Computed values

r2SCAN meta-GGA predicts that hexagonal PtPdSc (space group #194) has a ⟨q_Bader⟩(Sc) of 1.68 e, a ⟨q_Bader⟩(Pd) of -0.71 e and a ⟨q_Bader⟩(Pt) of -0.97 e.
r2SCAN meta-GGA predicts that tetragonal YCmV2O8 (space group #119) has an Y 4d orbital occupancy per atom of 1.1, a mean energy of the filled yttrium 4d states measured from the valence band edge of -3.36 eV, an occupation number n_6d per Cm atom of 1.1, a center of gravity of occupied Cm 6d states relative to the valence band edge Ev of -3.39 eV, an occupation number n_5f per Cm atom of 7.1 and a center of gravity of occupied Cm 5f states relative to the valence band edge Ev of -0.43 eV.